Relaxed structures from a DFT study of Sc on Hf's site next to Sc on Hf's site in HfO2 (Pca21)

They can include metastable forms and reference structures, such as a clean host or a free molecule. Learned potentials proposed many of the starting structures, and made any amorphous part.

A periodic cell (Hf46O96Sc2, charge -2), relaxed in r2SCAN:
144
Lattice="-5.2462 -10.0603 5.0588 -5.2462 5.0301 -10.1176 5.2462 -5.0301 -10.1176" pbc="T T T"
Hf -0.178 -1.152 -17.726
O -1.413 -4.844 -16.441
O -1.405 0.204 -16.435
O -0.705 -2.163 -15.886
Hf -2.467 -6.217 -15.178
Hf 0.184 -3.853 -15.156
Hf -2.446 -1.172 -15.176
O -3.848 -5.226 -13.911
O -1.234 -4.82 -13.907
O -3.84 -0.196 -13.908
O -1.214 0.194 -13.91
O -1.923 -7.193 -13.353
O 0.683 -2.848 -13.381
O -4.541 -7.893 -13.295
O -4.554 -2.87 -13.349
O -1.943 -2.154 -13.345
Hf -2.815 -8.89 -12.651
Hf -0.156 -6.183 -12.654
Hf -2.795 -3.862 -12.651
Hf -0.159 -1.185 -12.651
Hf -5.415 -6.216 -12.646
Sc 2.453 -3.854 -12.615
Hf -2.799 1.177 -12.644
O -4.041 -10.253 -11.375
O -1.41 -9.871 -11.378
O -4.028 -5.227 -11.378
O 1.198 -5.24 -11.363
O 3.836 -4.879 -11.408
O -1.409 -4.834 -11.383
O -4.032 -0.2 -11.383
O -1.408 0.2 -11.383
O -3.311 -7.903 -10.797
O -5.935 -7.182 -10.803
O -0.699 -7.193 -10.812
O -3.323 -2.869 -10.821
O 1.903 -2.864 -10.765
O -5.938 -2.165 -10.822
O -0.706 -2.163 -10.829
O -3.312 2.146 -10.808
Hf -2.445 -11.25 -10.094
Hf -5.073 -8.889 -10.116
Hf 0.171 -8.889 -10.114
Hf -2.445 -6.203 -10.115
Hf 2.802 -6.166 -10.14
Hf -5.078 -3.862 -10.113
Hf 0.184 -3.86 -10.126
Hf -2.452 -1.17 -10.126
Hf -5.08 1.173 -10.115
O -3.839 -10.242 -8.853
O -3.842 -0.203 -8.855
O -6.461 0.191 -8.851
O -1.221 0.193 -8.862
O -1.215 -9.849 -8.844
O -3.836 -5.222 -8.848
O 1.392 -5.234 -8.846
O -6.455 -4.841 -8.847
O -1.221 -4.831 -8.849
O 3.995 -4.835 -8.846
O -1.917 -12.211 -8.312
O -4.55 -7.893 -8.285
O 0.691 -7.896 -8.285
O -7.172 -7.191 -8.285
O -1.929 -7.182 -8.28
O 3.32 -7.2 -8.295
O -4.548 -2.868 -8.288
O 0.687 -2.878 -8.271
O -7.162 -2.17 -8.299
O -1.929 -2.162 -8.303
O -4.556 2.161 -8.299
Hf -0.199 -11.267 -7.566
Hf -2.79 -8.889 -7.589
Hf 2.452 -8.886 -7.585
Hf -5.415 -6.199 -7.581
Hf -0.167 -6.195 -7.587
Hf -8.055 -3.858 -7.565
Hf -2.79 -3.853 -7.582
Hf 2.457 -3.867 -7.6
Hf -5.418 -1.168 -7.582
Hf -0.174 -1.174 -7.592
Hf -2.801 1.176 -7.596
O -4.03 -10.252 -6.327
O 1.211 -10.243 -6.322
O -1.412 -9.84 -6.317
O -9.231 -5.262 -6.338
O -4.021 -5.225 -6.319
O 1.22 -5.22 -6.317
O -6.631 -4.822 -6.319
O -1.404 -4.832 -6.319
O -4.027 -0.188 -6.331
O -1.409 0.197 -6.34
O -0.71 -12.199 -5.763
O -3.322 -7.891 -5.761
O 1.921 -7.892 -5.758
O -5.945 -7.189 -5.765
O -0.694 -7.185 -5.756
O -8.56 -2.852 -5.791
O -3.318 -2.864 -5.76
O -5.932 -2.156 -5.756
O -0.699 -2.167 -5.778
O -3.321 2.167 -5.782
O 1.935 -2.869 -5.75
Sc 0.162 -13.918 -5.051
Hf -2.439 -11.256 -5.062
Hf -5.078 -8.888 -5.063
Hf 0.163 -8.896 -5.062
Hf -7.72 -6.181 -5.066
Hf -2.449 -6.199 -5.056
Hf -5.072 -3.853 -5.052
Hf 0.174 -3.842 -5.049
Hf -2.456 -1.148 -5.037
O -3.849 -10.257 -3.796
O -1.219 -9.86 -3.787
O -9.089 -5.244 -3.779
O -3.839 -5.226 -3.791
O -6.47 -4.835 -3.796
O -1.213 -4.841 -3.792
O -3.874 -0.228 -3.804
O -1.186 0.157 -3.832
O -1.938 -12.207 -3.206
O -4.549 -7.896 -3.24
O -7.171 -7.198 -3.239
O -1.928 -7.196 -3.235
O -4.559 -2.881 -3.219
O 0.697 -2.863 -3.229
O -1.926 -2.182 -3.244
Hf -2.796 -8.897 -2.535
Hf -5.428 -6.201 -2.53
Hf -0.172 -6.205 -2.529
Hf -2.796 -3.851 -2.517
Hf -0.178 -1.134 -2.509
O -4.03 -10.261 -1.268
O -1.408 -9.858 -1.256
O -4.035 -5.233 -1.261
O -1.412 -4.849 -1.262
O -3.315 -7.899 -0.717
O -5.941 -7.2 -0.719
O -3.319 -2.87 -0.703
O -0.703 -2.186 -0.707
Hf -2.451 -11.228 0.006
Hf -5.082 -8.898 0
Hf -2.46 -6.21 0.008
O -3.828 -10.246 1.257
O -3.833 -5.22 1.266
O -4.54 -7.894 1.803
